1. rutile-type SiO2(110), 5.9 Å film: DFT-LDA mean distance to the nearest neighbour 1.694 Å, distance between the film's outermost nuclei 5.479 Å, shortest distance between two atoms 1.655 Å
2. L10 AuPd(110), 6.0 Å film: DFT (PBEsol) mean distance to the nearest neighbour 2.798 Å, distance between the film's outermost nuclei 4.040 Å, shortest distance between two atoms 2.785 Å
3. Hg3CdSeTe3 [No. 160]: Stillinger-Weber (force field) volume 32 Å³ per atom
4. Pd3B(001) [No. 62], 4.8 Å film: r2SCAN+rVV10 (remark: doubtful: it includes the strain energy of another functional's geometry) surface energy 1.8 J/m²
5. Nb2TaN3 [No. 187], substitutional Sb on the Nb site, 1 in 8: DFT (r2SCAN) density of states within about 0.4 eV of the Fermi level 0.120 states/eV per atom
6. TaC, (110) film, about 8 Å thick, with Ti for the outermost Ta: optB88-vdW density of states within about 0.2 eV of the Fermi level 0.373 states/eV per atom
7. ZrHfSr2O6 [No. 87]: DFT (PBEsol) static dielectric constant 41
8. Al6Zr10O [No. 162], neutral Zr monovacancy (site 3 of 3), 34-atom cell: DFT (r2SCAN) density of states within about 0.4 eV of the Fermi level 0.819 states/eV per atom